Calculated properties

[RPBE//rev-vdW-DF2] BH3 adsorbed on the (0001) surface of ruthenium precovered with 1.3 hfac per nm², 1.59 nm² cell, hfac: hexafluoroacetylacetonate (remark: the same calculation in rev-vdW-DF2 missed its lab check on clean surfaces; the clean surface's cell may differ in width): change in adsorbate binding energy from the clean surface (positive = weakened, negative = strengthened) = -0.03 eV